DFT results

HSE06 gives a nearest-neighbor As_N–Mn_Ga pair in wurtzite GaN [P63mc] (charge +2, spin 1, about C3v symmetry, nucleus: Ga with 3 N at 1.92 Å and 1 As at 2.32 Å, 3.8 Å from the atom with the most spin, mean of 3 alike) (remark: the isotropic part lacks core polarization) a principal ⁶⁹Ga hyperfine value (smallest in size) of 10.4 MHz, a principal ⁶⁹Ga hyperfine value (middle in size) of 10.8 MHz and a principal ⁶⁹Ga hyperfine value (largest in size) of 12.5 MHz.